Q: What does HISS give for an O vacancy near the SiO₂/Si₀.₅Ge₀.₅(001) interface, Si₀.₅Ge₀.₅ coherently strained to Si (2.1 Å into the amorphous SiO2 from interface 2, at a site bonded to 2 Si, Fermi level at the VBM of Si0.5Ge0.5, against O2 molecules) (remark: one site in one model; the defect moves or rebonds away from this site; not checked against measurements)?
A: The defect formation energy in charge state +2 is 8.42 eV and the defect formation energy in charge state +1 is 7.86 eV.

Task: estimate the HSE06 result for an O vacancy in amorphous In-Ga-Zn oxide (In:Ga:Zn = 1:1:4) (mean over 4 sites with 1 In + 1 Ga + 1 Zn around the O site, Fermi level at the conduction band minimum, against ½O2) (remark: a learned potential made the glass; not checked against measurements; some of its traps are shallow in r2SCAN, and may ionise in a larger cell).
Answer: formation energy in charge state 0 3.50 eV